Computed values

mBJ gives Ag₂GaAlO₄ [C2/m, No. 12] (at p = 10 GPa) a harmonic mean of the directional hole effective masses of 1.259 m_0. DFT-PBE predicts that Cd₂HgS₂Se [Imm2, No. 44] (remark: doubtful: the gap is so narrow that the bands may be inverted) has a harmonic mean of the directional hole effective masses of 0.112 m_0. PW91 gives Li4SrSe2Br2 [P4/mmm] (+1.5% uniaxial strain along [110], other dimensions held) a harmonic mean of the directional hole effective masses of 0.858 m_0. PBE+D3 predicts that ordered Ge₁.₅Si₁.₅N₄ [P6̄, No. 174] ((0001) biaxial strain, ε = +1.5%) (remark: doubtful) has a harmonic mean of the directional hole effective masses of 3.149 m_0. DFT-PBEsol predicts that clinoenstatite (MgSiO3) [P21/c] (remark: doubtful) has a harmonic mean of the directional hole effective masses of 5.778 m_0. DFT (LDA) predicts that ZnAl2Se4 [I-4] (-3% uniaxial strain along [001], other dimensions held) (remark: doubtful) has a harmonic mean of the directional hole effective masses of 0.392 m_0. SCAN gives ZrSi₅C₆ [P3m1, No. 156] a harmonic mean of the directional hole effective masses of 0.310 m_0. LAK predicts that MgCd₂SnO₄ [Amm2, No. 38] (+1% [010] uniaxial strain) has a harmonic mean of the directional hole effective masses of 0.699 m_0. GFN1-xTB (tight binding) gives beta-Si₃N₄ ((0001) biaxial strain, ε = +0.75%) a harmonic mean of the directional hole effective masses of 1.744 m_0, a total energy per atom referenced to zero strain of 1.634 meV atom⁻¹ and an average of the two in-plane principal stresses (tension taken as positive) of 3.050 GPa. DFT-r2SCAN predicts that CuBiO₂ [Immm, No. 71] ((010) biaxial strain, ε = -1.5%) has a harmonic mean of the directional hole effective masses of 1.358 m_0, a total energy per atom referenced to zero strain of 4.944 meV atom⁻¹ and an average of the two in-plane principal stresses (tension taken as positive) of -3.002 GPa. DFT-PBE predicts that MgZn4S5 [R3m] (+3% biaxial strain in the (0001) plane) has a harmonic mean of the directional hole effective masses of 0.480 m_0, a total energy per atom referenced to zero strain of 14.65 meV atom⁻¹ and an average of the two in-plane principal stresses (tension taken as positive) of 3.617 GPa. DFT-r2SCAN gives KLuS₂ [R3̄m, No. 166] (at p = 1 GPa) a harmonic mean of the directional hole effective masses of 0.523 m_0. DFT-r2SCAN gives GeSi₅C₆ [P3m1, No. 156] a harmonic mean of the directional hole effective masses of 0.587 m_0. DFT (LDA) predicts that ScIn₄Al₃N₈ [Pm, No. 6] (constrained to the ScGa₄Al₃N₈ lattice) has a harmonic mean of the directional hole effective masses of 0.737 m_0. DFT-r2SCAN predicts that cubic Li₃Bi [Fm3̄m, No. 225] (-0.75% [111] uniaxial strain) has a harmonic mean of the directional hole effective masses of 0.209 m_0, a total energy per atom referenced to zero strain of 0.289 meV atom⁻¹ and a uniaxial normal stress (compression negative) of -0.672 GPa. DFT-r2SCAN gives ZnSiN2 [R3m] a harmonic mean of the directional hole effective masses of 0.687 m_0.